[DFT-r2SCAN] CoP2 (P21/c), (100) surface, ending in P over Co: surface energy σ = 1.4 J/m²
[DFT-r2SCAN] tetragonal HfRh4Zn2Si (P4/mmm), (112) face, top layer 2 Rh, then HfZn2Si: surface energy σ = 1.9 J/m²
[DFT-r2SCAN] L12 Pt3Zn (Pm-3m), (111) surface, ending in Pt3Zn over Pt3Zn: surface energy σ = 1.6 J/m²
[DFT-r2SCAN] monoclinic CaPdSi (P21/c), (010) face, top layer CaPdSi, then CaPdSi: surface energy σ = 1.1 J/m²
[DFT-r2SCAN] monoclinic Ag3BiCd2O6 (C2/m), (110) face, top layer a half-occupied layer of Ag, then O: surface energy σ = 0.8 J/m²
[DFT-r2SCAN] orthorhombic Sc5SeS4 (Immm), (010) face, top layer Sc5SeS4, then Sc5SeS4: surface energy σ = 0.6 J/m²
[DFT-r2SCAN] orthorhombic SrCa3Sn2 (Pmc21), (010) face, top layer Sr, then Sn: surface energy σ = 0.7 J/m²
[DFT-r2SCAN] β-MoB (Cmcm), (010) surface, ending in B over Mo: surface energy σ = 2.8 J/m²
[r2SCAN+rVV10] GeS (Pmma), (103) surface, ending in S over Ge, S and Ge: surface energy σ = 0.3 J/m²
[DFT-r2SCAN] orthorhombic Y2BiWO8 (Cmmm), (010) face, top layer 2 O, then Y2BiWO4: surface energy σ = 0.7 J/m²
[DFT-r2SCAN] Cu2Cr3GeS8 (R-3m), (10-11) surface, ending in half a plane of Cr over Cu: surface energy σ = 0.9 J/m²
[DFT-r2SCAN] monoclinic Cr2P5O16 (P2/c), (001) face, top layer O, then O and P: surface energy σ = 0.8 J/m²